crystal & symmetry & theory & result \\
\hline
BaPdPt2O6 & Cmmm & MACE-MPA-0 (machine-learned potential) & shear modulus (Hill average) 48.38 GPa; Young's modulus (Hill average) 130.0 GPa; Poisson's ratio (Hill average) 0.343; longitudinal speed of sound in a polycrystal 4.732 km/s; transverse speed of sound in a polycrystal 2.311 km/s; elastic Debye temperature 325.6 K \\
Rh7In & Fm-3m & PET-OMat-S (machine-learned potential) & shear modulus (Hill average) 112.5 GPa; Young's modulus (Hill average) 288.4 GPa; elastic constant C11 321.2 GPa; elastic constant C12 169.6 GPa; elastic constant C44 146.6 GPa; Poisson's ratio (Hill average) 0.282 \\
TiV5W2 & I4/mmm & PET-MAD-S 1.6 (machine-learned potential) & shear modulus (Hill average) 39.76 GPa; Young's modulus (Hill average) 110.1 GPa; elastic constant C11 222.6 GPa; elastic constant C12 125.8 GPa; elastic constant C13 127.4 GPa; elastic constant C33 226.7 GPa \\
Sr3CaHg2Ge2 & P-4m2 & PBEsol & shear modulus (Hill average) 28.64 GPa; Young's modulus (Hill average) 69.46 GPa; highest zone-centre vibration of the computed cell 162.9 cm⁻¹; energy of mixing from Sr2HgGe and Ca2HgGe in the Fm-3m structure 6.025 meV/atom; Poisson's ratio (Hill average) 0.213; longitudinal speed of sound in a polycrystal 3.503 km/s \\